Calculated properties

| Crystal | Theory | Remark | Si-F distance in the transition state (breaking bond) [Å] | Magnitude of the transition state's imaginary frequency (rigid slab) [cm-1] | Net Bader charge on the adsorbate in the transition state [e] | Zero-point correction to the forward barrier [eV] |
|---|---|---|---|---|---|---|
| elementary step SiHF3* → SiHF2* + F* on Si-terminated MoSi2(10-11) (hexagonal phase) | rev-vdW-DF2 | - | 1.81 | 149 | -0.38 | -0.04 |
| elementary step *SiF3 → *SiF2 + *F on the Si/Ti-terminated (131) facet of TiSi2 (C54 structure, a < b < c) | rev-vdW-DF2 | - | 2.19 | 168 | -0.79 | -0.02 |
| the reaction SiF2CH3* → SiFCH3* + F* on Si-terminated NiSi2(111) | rev-vdW-DF2 | - | 1.88 | 73 | -0.34 | -0.03 |
| SiF3N(CH3)2(a) → SiF2N(CH3)2(a) + F(a) on the Si-terminated (110) face of Mo3Si | rev-vdW-DF2 | the barrier may be too low, as DFT didn't follow the whole path; DFT didn't follow the whole path | 2.19 | 80 | -0.80 | -0.01 |
| *SiF2 → *SiF + *F on the Si/Ti-terminated Ti5Si3(0001) facet | rev-vdW-DF2 | the program warned about an electronic state; the barrier may be too low, as DFT didn't follow the whole path | 2.55 | 52 | -1.09 | -0.02 |